DFT results

zinc-blende GaAs, vanadium substituting for Ga, 0 charge state, spin-1, nearly tetrahedral (T_d) | PBEsol on HSE06 geometries | net spin on all the As atoms -0.15 electrons | net spin on all the Ga atoms 0.09 electrons | net spin on all the V atoms 2.05 electrons